Calculated properties

Sc2SiAs [Cmcm]; r2SCAN meta-GGA; calculated band gap: 0.0 eV
Rb2CO3 (dirubidium carbonate) [P21/c, monoclinic]; HSE06 hybrid DFT; calculated band gap: 5.6 eV
tri-alpha-PbO2-type zinc tantalate; G0W0 with spin-orbit coupling; calculated band gap: 5.2 eV; vs observed: band gap = 4.36 eV
Rb2MnGaN4 [P2/c]; HSE06 hybrid DFT; calculated band gap: 1.1 eV
SnGe4Si3 [P63mc, hexagonal]; r2SCAN+rVV10; calculated band gap: 0.2 eV
ZnGa2S4 [Pnma]; HSE06+D3; calculated band gap: 2.9 eV
Hf2ZrTi2Os5Ir5Al5 [P4mm, tetragonal]; HSE06 hybrid DFT; calculated band gap: 0.0 eV
MgBe3O4 [I-42m]; DD-RSH-CAM; calculated band gap: 9.8 eV
SrBePH [P3m1, trigonal]; HSE06 hybrid DFT; calculated band gap: 2.1 eV
BaSiTeO6 [P312, trigonal]; HSE06 hybrid DFT; calculated band gap: 5.3 eV
Zn2Sn2SbP3 [C2]; DD-RSH-CAM with spin-orbit coupling; calculated band gap: 1.0 eV
RaNi4O8 [R-3m, rhombohedral]; r2SCAN+U; calculated band gap: 0.4 eV